crystal	system	method	remark	result
gas-phase dissociation AlMe2(tBu) → AlMe(tBu) + CH3	-	r²SCAN-D4//ωB97X-D3(BJ)	not checked against measurements	D_0 3.23 eV
β-Si$_3$N$_4$(0001) (NH$_2$: 6.0 nm⁻², NH: 6.0 nm⁻²)	gain peak (mostly the twist of NH2 bonded to two Si; the higher in wavenumber of 2 such) in the infrared difference spectrum (after less before, reacting groups only, field normal to the surface, 20 cm-1 line width) of the step N-MoF5* + N2H4 → N-MoF4(NHNH2)* + HF (earlier: MoF6 binds at N-H and loses F as HF; one surface proton had also moved), 1.5 nm² per periodic cell	r²SCAN+rVV10	not checked against measurements; the product may have lower forms	gain in integrated IR intensity per cell, taken as that of one line of matching height 59 km/mol
CH$_2$C* on Ru(10$\bar{1}$5)	-	rev-vdW-DF2	-	q$_{Bader}$(ads) -0.68 e; work function change upon adsorption at one adsorbate per 1.35 nm² -0.13 eV; maximum harmonic vibrational wavenumber of the adsorbate 2937 cm^-1
amorphous 1:1:4 indium-gallium-zinc oxide	O atom (bonded to 1 In and 2 Zn; to 1 In and 3 Zn without the defect; 3.51 Å from the defect) at interstitial H (charge +1; as a hydroxyl; nearest metals Zn at 2.5 Å, In at 2.6 Å, Ga at 2.7 Å, In at 2.8 Å and Zn at 2.9 Å)	DFT-r2SCAN	such values missed their lab check; a learned potential made the glass	nuclear quadrupole coupling constant C_Q of ¹⁷O 3.43 MHz; quadrupolar asymmetry parameter η$_Q$ 0.36